{"compound": "ZnO", "system": "Re_Zn defect, charge +2, spin 3/2, about Cs symmetry, nucleus: Zn with 4 O at 1.94 to 1.99 Å, 3.55 Å from the atom with the most spin, mean of 2 alike", "method": "hybrid DFT (HSE06)", "remark": "the isotropic part lacks core polarization", "⁶⁷Zn isotropic hyperfine interaction A_iso [MHz]": 7.68, "⁶⁷Zn dipolar hyperfine coupling T (A∥ = a_iso + 2T) [MHz]": 0.51}